crystal  space group  functional  remark  energy of mixing ΔE_mix (reference states: Mn2CoNi and Fe2CoNi, both in space group I-4m2) [meV/atom]  Poisson's ratio (Hill)  longitudinal acoustic velocity (polycrystalline average) [km/s]  aggregate shear-wave velocity V_S [km/s]  θ_D from elastic constants [K]
Ni2Co2FeMn3  C222  DFT-PBEsol  doubtful  1.506  0.235  6.367  3.748  562.0